DFT results

RPBE//r2SCAN+rVV10 gives the reaction O-H* + SiMe3(OMe) + NH3 → O-SiMe3* + MeOH + NH3 (first ligand exchange) on α-cristobalite SiO2(101) with 4.9 single silanols per nm² (1.63 nm² cell) (remark: r2SCAN+rVV10 missed its lab check on barriers; a higher saddle may lie on the way; a lower path may exist; the saddle covers only a later part of the step) a surface reaction barrier from the adsorbed reactant, E_act of 1.63 eV, a TS energy vs. separated reactants of 1.29 eV and an E_a,rev (from adsorbed products) of 1.29 eV.